TaN in P-62m (r2SCAN structure) was studied in r²SCAN, where its specific Sharvin conductance, (0001) plane equals 0.175 ×10¹⁵ S/m², its specific Sharvin conductance, (10-10) plane equals 0.196 ×10¹⁵ S/m², its specific Sharvin conductance, (11-20) plane equals 0.206 ×10¹⁵ S/m² and its specific Sharvin conductance, (10-11) plane equals 0.202 ×10¹⁵ S/m².
Within r²SCAN on r²SCAN+rVV10 geometries, a surface Ir atom (bonded to 9 Ir, and to C of the adsorbate; 0.3 Å above the adsorbate-free surface's top heavy atom; one of 2 alike) beside reacted Mo(CO)6 (split into C4MoO4 (on Ir) and 2 × CO (on Ir)) on Ir(111) (clean surface) (0.98 nm⁻² coverage) (remark: other products may be lower) is found to have a Bader atomic charge q(Ir) in the electronic ground state of 0.08 e and an atoms-in-molecules (AIM) charge on Ir with the core vacancy present and its charge counted of -0.07 e.